Calculated properties

When Au1 B1 Pd3 Y1 in P6/mmm, hexagonal is calculated with r2SCAN, the real part of the dielectric function at 633 nm is -9.5 and the ε2 at 633 nm is 15.

When Mo5 Ta6 Ti1 in Cmmm, orthorhombic is calculated with r2SCAN, the magnitude of the Ti spin magnetic moment with spin-orbit coupling is 0.41 Bohr magnetons and the net μ_spin (SOC) is 0.72 μB per formula unit.

When Co4 Pd1 S8 in C2/m, monoclinic is calculated with r2SCAN, the Co 3d PDOS at EF (states/eV/Co atom) is 0.35, the Pd 4d PDOS at EF (states/eV/Pd atom) is 0.11 and the S 3p PDOS at EF (states/eV/S atom) is 0.20.

We ran r²SCAN+rVV10 on Al1 K3 Se3 in P2_1/c, monoclinic and found that its bulk modulus K is 21 GPa.